PBEsol on HSE06 geometries run on monoclinic HfO2, aluminum–tin complex (AlHf–SnHf), charge 0, spin 1/2, about C1 symmetry, nucleus: Hf with 7 O at 2.03 to 2.28 Å, 2.28 Å from the atom with the most spin (remark: a lower, rearranged state exists; the isotropic part lacks core polarization) finished: ¹⁷⁷Hf isotropic hyperfine parameter a_iso = -12.4 MHz, ¹⁷⁷Hf anisotropic hyperfine parameter b (A∥ = a + 2b) = -0.52 MHz